{"compound": "Mg2STe", "space_group": "P3m1", "system": "under 2 GPa pressure", "method": "DFT (r2SCAN)", "average volume per atom [Å3/atom]": 26.6}